First-principles data

6.25 cat.% Gd + 3.12 cat.% Si co-doped tetragonal Hf₀.₅Zr₀.₅O₂ (P42/nmc) with compensating O vacancies on 1.56% of O sites (stress-free, one quasi-random Zr15Hf14Gd2SiO63 cell) was studied in r²SCAN (remark: the same calculation in r2SCAN+rVV10 missed its lab check; the tetragonal cell is distorted, and is tetragonal only on average), where its mean static permittivity (at fixed strain) equals 29.6, its lowest principal static permittivity (at fixed strain) equals 20.6, its middle principal static permittivity (at fixed strain) equals 29.8 and its highest principal static permittivity (at fixed strain) equals 38.3.
Ag_Al in AlGa₇As₈ (space group F4̄3m, cubic) (an ordered alloy) was studied in DD-RSH-CAM (remark: this charge state isn't settled), where its distance from the Ag atom to its nearest neighbour, As (charge -2) equals 2.50 Å and its displacement of the Ag atom from the lattice site (charge -2) equals 0.02 Å.
Zn-Si co-doped wurtzite GaN with 16.7% Zn and 16.7% Si on the cation sites ((0001) film at +2% biaxial strain, one quasi-random Ga32Zn8Si8N48 cell, uniform polarization reversal through the layered hexagonal structure) was studied in r2SCAN+rVV10 (remark: not checked against measurements), where its switching barrier equals 479.6 meV per formula unit, its energy of the reversed state relative to the start, with the dopants left in place equals 1.7 meV per formula unit and its spontaneous polarization (half the charge switched along c) equals 129.7 μC/cm².
Within r2SCAN+rVV10, the reaction CH3(g) + H* → CH4(g) (abstraction by a radical) at a surface C atom on C(110):H diamond (1.07 nm² cell) is found to have a Bader charge of the reacting H atom at the transition state of 0.12 e.
Within PBE0-D3(BJ)//ωB97X-D3(BJ), the gas-phase abstraction ScCp2Cl + SiCl3 → ScCp2 + SiCl4 (remark: the same calculation in ωB97M-V missed its lab check on transition metals' reaction enthalpies) is found to have a reaction enthalpy at 298 K of 31.9 kJ/mol.
Within r²SCAN, a Ga atom (bonded to 4 O; 3.50 Å from the defect) at interstitial H (charge -1; as H on metal; nearest metals Ga at 1.5 Å, In at 2.7 Å, Ga at 2.8 Å, Ga at 3.5 Å and Ga at 3.6 Å) in amorphous InGaO_x (In/Ga = 1/2) (remark: such values missed their lab check; a learned potential made the glass; usually not the lowest form at this charge; includes a lasting rearrangement of the glass) is found to have a quadrupole coupling C_Q of ⁷¹Ga of -21.0 MHz and a field-gradient asymmetry η of 0.56.
The reaction O-H* + SnBr4 → O-SnBr3* + HBr (first ligand exchange) on hydroxylated rutile SnO₂ (110) surface with terminal and bridging OH densities of 4.7 and 4.7 nm⁻² respectively (1.29 nm² cell) was studied in rev-vdW-DF2//r2SCAN+rVV10 (remark: r2SCAN+rVV10 missed its lab check on barriers; a lower path may exist; sensitive to the slab's thickness), where its activation barrier (from the adsorbed state) equals 1.15 eV, its transition-state energy (relative to the separated reactants) equals 0.73 eV, its reverse barrier (from the adsorbed products) equals 0.61 eV and its overall barrier (largest rise from any state to a later one, desorption included) equals 1.15 eV.
Within r2SCAN molecular dynamics, the P primary knock-on atom (PKA) in GaP (space group F4̄3m, cubic) (bonded to 4 Ga, 144-atom cell at 0 K, kicked about 3° off [111], 68° from pointing at a bonded neighbour, on a line that passes 2.0 Å from the Ga atom 4.0 Å ahead) is found to have a farthest excursion of the struck atom (after a recoil of 14.3 eV) of 6.91 Å.
Mg on Si's site next to Mg on Si's site in 4H-SiC (space group P63mc) (4H polytype, charge -1, spin 3/2, on the hexagonal site of Si and the quasi-cubic site of Si, about C1 symmetry, nucleus: Si with 4 C at 1.81 to 1.89 Å, 3.89 Å from the atom with the most spin) was studied in HSE06 (remark: the isotropic part lacks core polarization), where its principal ²⁹Si hyperfine value (smallest in size) equals 10.4 MHz, its principal ²⁹Si hyperfine value (middle in size) equals 11.6 MHz and its principal ²⁹Si hyperfine value (largest in size) equals 11.9 MHz.
The reaction Bi (adatom) + As (top layer) → Bi (top layer) + As (adatom) (incorporation of an adatom) on clean GaAs(110) surface (1.35 nm² cell) was studied in r2SCAN+rVV10, where its Bader charge of the Bi atom (as an adatom) equals 0.15 e and its Bader charge of the Bi atom (in the top layer) equals -0.13 e.
Within optB88-vdW//rev-vdW-DF2, the reaction TiF4(g) + 3/2 (CH3)3CNH2(g) → TiN(s) + CH3C(CH2)CH3(g) + 1/2 CH3C(CH3)NH(g) + 1/6 CH3CHCH2(g) + 4 HF(g) (remark: this method missed its lab check, putting depositions too far uphill) is found to have an electronic reaction energy of 4.27 eV, a reaction free energy with each gas at 1 bar (200 °C) of 1.89 eV, a reaction free energy with each gas at 1 bar (300 °C) of 1.46 eV and a reaction free energy with each gas at 1 bar (400 °C) of 1.01 eV.
an N vacancy with added 2 H near the interface of Al2SiO5 on GaN(0001) (1.5 Å into the GaN from interface 1, the Ga face, (0001), of GaN against Al2SiO5) was studied in TASK (remark: one site in one model; a metastable level in HSE06; its depth differs with its charge; the same calculation in HSE06 missed its lab check), where its transition level above valence band of GaN (+1/0) equals 2.84 eV and its transition level above valence band of GaN (0/-1) equals 2.61 eV.
The Se primary knock-on atom (PKA) in WSe₂ (2H polytype, bonded to 3 W, 150-atom cell at 0 K, at r2SCAN+rVV10's lattice, kicked along [-0.11 -0.89 1 -0.55], 104° from pointing at a bonded neighbour, on a line that passes 1.2 Å from the Se atom 4.9 Å ahead, one trajectory after a recoil of 11.9 eV) was studied in r²SCAN (remark: not checked against measurements; may be off, as a trajectory didn't conserve energy well), where its potential energy over the perfect crystal's (at the trajectory's highest frame) equals 10.03 eV.
Within G0W0@ωB97X-D3(BJ)//ωB97X-D3(BJ), gaseous CHFClBr (name: bromochlorofluoromethane) is found to have a binding energy of occupied level 1 (counted from the highest, with levels of like energy grouped) of 11.2 eV, a binding energy of occupied level 2 (counted from the highest, with levels of like energy grouped) of 11.4 eV, a binding energy of occupied level 3 (counted from the highest, with levels of like energy grouped) of 12.1 eV, a binding energy of occupied level 4 (counted from the highest, with levels of like energy grouped) of 12.7 eV, a binding energy of occupied level 5 (counted from the highest, with levels of like energy grouped) of 14.1 eV and a binding energy of occupied level 6 (counted from the highest, with levels of like energy grouped) of 14.7 eV.
the reaction OCCH2CO* → CH2CO* + CO* on Ir(100) was studied in harmonic transition-state theory on RPBE//rev-vdW-DF2, where its log10 of the forward rate constant in s⁻¹ (200 °C) equals 10.4, its log10 of the forward rate constant in s⁻¹ (300 °C) equals 11.1, its log10 of the forward rate constant in s⁻¹ (400 °C) equals 11.6 and its log10 of the backward rate constant in s⁻¹ (300 °C, per site at unit coverages) equals -0.8.
BCl2 adsorbed on Rh(100) was studied in RPBE//rev-vdW-DF2 (remark: the same calculation in rev-vdW-DF2 missed its lab check; some starts fell apart, so it may be short-lived), where its formation energy (against HCl(g), BH3(g) and H2(g)) equals -2.41 eV.